Simulation summary

## amorphous Si2N2O with 1.7 NH2, 3.4 OH and 3.4 NH per nm², etch step (*NH)2(*O)SiF + HF(g) → (*NH)2SiF2 + *OH (HF breaking the Si-O back bond), at the Si that starts bonded to F at 1.59, O at 1.64, N at 1.69 and N at 1.71 Å, whose 1.64 Å bond breaks, 1.18 nm² cell
r2SCAN+rVV10 results
remark: one patch of a glass that a learned potential made; one site of one small amorphous model; the surface is metastable, as it has a lower form
transition-state Hirshfeld charge of the reacting silicon atom: 0.53 e
transition-state Hirshfeld charge of the reacting fluorine atom: -0.22 e
transition-state Hirshfeld charge of the reacting hydrogen atom: 0.13 e